DFT results

With PBEsol, we obtain for the band of the antisymmetric Ga-N stretch of N bonded to three Ga and Hf (mixed with the skeletal bend at Ga bonded to four N; the 3rd highest in wavenumber of 3 such; 3 modes per cell) at the reacting site after the step Hf(NMe2)4 → Hf(NMe2)3* + NMe2* on GaN(10-10), clean surface (cell area 1.0 nm²) (remark: not checked against measurements; the product may have lower forms) an infrared intensity (per cell, field normal to the surface) of 4.2 km/mol.